First-principles data

We ran vdW-DF-cx on a freestanding sheet of ZrTi2S6 (remark: doubtful: the gap is so narrow that the bands may be inverted) and found that its electron band mass is 0.49 m_e.
We ran vdW-DF2 on ordered In0.5Ga0.25Al0.25P (R3m, rhombohedral) (-1.2% uniaxial strain parallel to [11-20]) and found that its electron band mass is 0.10 m_e.